Computed values

1. Cu₂Hf₃Ti (No. 38): DFT-PBEsol density 11.32 g/cm^3, nearest-neighbor distance averaged over all atoms 2.757 angstrom, lattice constant a 4.362 angstrom, cell parameter along the b axis 4.373 angstrom, c lattice constant 10.93 angstrom, avg. NN distance at the Cu site (8 neighbors) 2.779 angstrom
2. diiron silicide (Fe₂Si) (No. 164), spins alternating (11-20) planes: DFT (LDA) (remark: doubtful: a label or description may not fit the structure that was computed) largest local magnetic moment (spin contribution) 2.332 μ_B, total energy with respect to the ferromagnetically initialised solution 39.05 meV per Fe atom
3. Ga₄Ge₂La₂Rh (No. 139): MACE-MPA-0 (machine-learned potential) compression modulus 71 GPa
4. KSe₂Ta (No. 194): optB88-vdW hole effective mass m_h* harmonically averaged over directions 0.537 m₀, modulus of rigidity (Hill average) 41.05 GPa, isotropic Young's modulus in the Voigt–Reuss–Hill (VRH) scheme 101.4 GPa, single-crystal elastic constant C11 117.9 GPa, single-crystal elastic constant C12 39.43 GPa
5. CaPPd (No. 194), +2% biaxial strain in the (10-10) plane: rMS-RPBEl V/N 21.0 Å³/atom
6. Ba₂CoMg₄Pt (No. 38), Amm2 order with 44% unlike pairs: DFT-PBEsol E_f -0.20 eV/atom
7. AsF₅Mg (No. 71): PET-MAD-S 1.6 (machine-learned potential) (remark: doubtful: the cell is unstable against strain in DFT) compression modulus 69 GPa
8. Nb₂PtSe₆ (No. 12), -0.8% biaxial strain in the (010) plane: r2SCAN+D3(BJ) V/N 21.7 Å³/atom
9. CrCo3 (I4/mmm), +1% biaxial strain in the (001) plane: MVS (remark: doubtful) net magnetization 0.40 Bohr magnetons per atom
10. F₃InTa (No. 221): DFT-HSE06 (remark: doubtful: a missing or small moment may come from starting with too little spin, or none) calculated VBM–CBM gap 0.00 eV
11. Al₅As₂BNP₃ (No. 6): DFT-PBEsol E_f -0.39 eV/atom
12. AlCoFe (No. 107): DFT-r2SCAN (remark: doubtful) compression modulus 150 GPa
13. Os₂PuSn₂ (No. 139): DFT-PBEsol V/N 20.9 Å³/atom
14. Br₅Na₃Rb₂ (No. 12): DFT-PBEsol V/N 31.9 Å³/atom
15. C₁₁H₈BrN₃O (No. 2), at 2 GPa: DFT (LDA) calculated minimum direct energy gap 2.063 eV
16. Fe₆MnNi (No. 25): PET-OMat-S (machine-learned potential) V/N 11.4 Å³/atom